Computed values

Ir(111) with adsorbed cyclo-C(CH3)(NCH3)N(CH3)Si was studied in rev-vdW-DF2, where its intra-adsorbate Si–N bond length equals 1.71 Å.